[r²SCAN+rVV10] Mn1 P1 Sr1 (P4/nmm, #129), Cr_Mn defect, on 1 of 8 sublattice sites: substitution energy E_sub = 0.17 eV
[optPBE-vdW] Ag1 O2 Rb1 (Cmcm, #63): G_VRH = 12.88 GPa, VRH-averaged elastic modulus E = 33.75 GPa, isotropic Poisson ratio (VRH) = 0.310, longitudinal sound velocity v_l (polycrystalline) = 3.289 km/s, aggregate shear-wave velocity V_S = 1.725 km/s, θ_D from elastic constants = 206.2 K